LAK on r2SCAN geometries gives an In atom (bonded to 5 O; to 6 O without the defect; 2.61 Å from the defect) at an O vacancy holding one H (charge +1; as H on metal; the missing O was bonded to 1 In, 1 Ga and 2 Zn; nearest metals Ga at 1.9 Å, Zn at 2.1 Å, Zn at 2.5 Å, In at 2.6 Å and Ga at 3.5 Å) in a-InGaZnO$_4$ (cooling rate 3 K/ps) (remark: such values missed their lab check, which had only other elements; a learned potential made the glass) a ¹¹⁵In NQCC (C_Q) of -442 MHz.